Computed values

We ran r2SCAN on TaWNi<sub>12</sub>Ga<sub>2</sub> (space group No. 139) and found that its a is 5.071 angstrom, its c is 14.24 angstrom, its D<sub>calc</sub> is 10.96 g/cm3 and its average nearest-neighbor distance is 2.516 angstrom.